Computed values

| Formula | Space group | Method | Volume [Å³ per atom] |
|---|---|---|---|
| Ru4CeSb12 | Im-3 | DFT (r2SCAN) | 24 |